## CaLaMnFeO6 [Pc]
r²SCAN+U results
density: 5.66 g cm⁻³
energy above the lowest-energy combination of other phases: -16 meV per atom

## Ti4VGa3 [I4/mmm, tetragonal]
r²SCAN results
density: 6.12 g cm⁻³
energy above the lowest-energy combination of other phases: 59 meV per atom
E_coh: 4.42 eV per atom
density of states at the Fermi level: 0.28 per eV per atom

## wurtzite MgTe [P63mc]
r²SCAN results
density: 3.73 g cm⁻³
energy above the lowest-energy combination of other phases: -525 meV per atom
E_coh: 3.05 eV per atom
experiment: density = 3.85 g/cm³ (wurtzite); MgTe (phase not stated): cohesive energy = 571 kJ/mol (heats of formation)

## PaPt2Al [P63/mmc]
r²SCAN results
density: 14.23 g cm⁻³
energy above the lowest-energy combination of other phases: -28 meV per atom
E_coh: 6.45 eV per atom
density of states at the Fermi level: 0.67 per eV per atom